Calculated properties

rev-vdW-DF2 gives the Mo adatom at the S surface of suspended single-layer Janus 2H-MoSSe (remark: the same atoms are lower as another defect; not checked against measurements) a binding energy of the free neutral atom to the sheet (positive if bound) of 1.90 eV. r²SCAN predicts that LiAg2Al (Fm-3m) (remark: not checked against measurements) has an electron-phonon coupling constant λ of 0.299, a transport electron-phonon coupling constant λ_tr of 0.311 and a logarithmic average phonon energy ω_log of 15.5 meV. r²SCAN gives Ba-doped polar orthorhombic Hf₀.₅Zr₀.₅O₂ (Pca2₁) with Ba on 3.12% of cation sites and charge-compensating vacancies on 1.56% of O sites (biaxially strained (-2%) (111) film, one Zr₁₆Hf₁₅BaO₆₃ special quasi-random supercell, monodomain state, direction 1 the long axis and direction 3 the polar axis, with P measured from fluorite) (remark: not checked against measurements) an elastic constant C44 of 90 GPa, an elastic constant C55 of 90 GPa and an elastic constant C66 of 123 GPa. ωB97M-V//ωB97X-D3(BJ) gives the gas-phase dissociation SiH2(NEtMe) → SiH(NEtMe) + H (remark: not checked against measurements) a bond dissociation energy at 0 K of 2.04 eV. transition-state theory on optB88-vdW//r2SCAN+rVV10 predicts that the reaction AlMe3 → AlMe2* + Me* (AlMe3 = trimethylaluminium) at a full inhibitor layer of aniline (bound by aniline → C6H6N* + ½ H2; 2.0 per nm²) on W(110) (clean surface) (supercell area 1.48 nm², p_gas = 10 Pa) (remark: not checked against measurements; the product can fall back, so it assumes a further step that takes 1 s; with estimated vibrations) has a log10 of the net rate per site in s⁻¹, ignoring competing reactions (150 °C) of 1.3, a log10 of the net rate per site in s⁻¹, ignoring competing reactions (250 °C) of -1.8 and a log10 of the net rate per site in s⁻¹, ignoring competing reactions (350 °C) of -3.9. HSE06 on r2SCAN+rVV10 geometries gives wurtzite GaN with B on 4.17% of the cation sites ((0001) film at -3% biaxial strain, one quasi-random Ga46B2N48 cell, uniform polarization reversal through the layered hexagonal structure) (remark: not checked against measurements) a switching barrier of 615.9 meV per formula unit. r2SCAN+rVV10 gives a perovskite BaTiO₃ supercell of 8 formula units with 2 Ti replaced by Nb and 1 Ba removed (lowest-energy arrangement identified, zero stress, space group Cm (No. 8)) (remark: not checked against measurements) an effective coordination number of Nb of 5.6, a largest displacement of Nb from its ideal site of 0.14 Å, a mean bond length of Ti of 1.945 Å, a shortest bond of Ti of 1.824 Å, an effective coordination number of Ti of 5 and a largest displacement of Ti from its ideal site of 0.28 Å. RPBE gives the (415̄4) twin grain boundary in WC-structure MoP (remark: not checked against measurements) a grain boundary energy of 1.636 J/m². r2SCAN-D4//ωB97X-D3(BJ) predicts that the gas-phase reaction MoOF4 + Si(NH2)(OSiH3)3 → Mo(NHSi(OSiH3)3)(OH)F4 (second reactant: a molecular model of an amino group on oxide; surface modeled: silicon oxynitride) (remark: not checked against measurements) has a reaction enthalpy at 298 K of 30.9 kJ/mol. ωB97M-V/C-PCM//B3LYP-D4 predicts that the rupture of the Si–N linkage of Si(NHSiH₃)₂(OH)-NHSiH₃, a molecular model of silicon nitride, by HF together with H₃PO₄ in aqueous medium (3 further explicit waters, etchant at 1 mol/L, its parts already together, a second alternative to the lowest path found, associative path) (remark: this method missed its lab check; ωB97M-V's Si-N barriers are far below those from measured etch rates) has a Gibbs energy barrier at 25 °C (largest rise from the reactants or any minimum reached first) of 51.5 kJ/mol. HSE06 on r2SCAN geometries predicts that an O atom (bonded to 2 In and 2 Ga at 1.91 to 2.19 Å) in amorphous InGaZnO_x (In/Ga/Zn molar ratio 3/1/1) (quenched structure 1, no defects) (remark: such values missed their lab check; a learned potential made the glass) has a quadrupole coupling C_Q of ¹⁷O of -2.31 MHz. RPBE//rev-vdW-DF2 predicts that AlBrI(ads) on Al₃Ta(110) with Al termination (remark: the same calculation in rev-vdW-DF2 missed its lab check) has a formation energy (against Al(s), HBr(g), HI(g) and H2(g)) of -2.70 eV.